When Ba3CaSn2Bi2 in Fmmm is calculated with DFT-HSE06, the calculated band gap is 0.00 eV.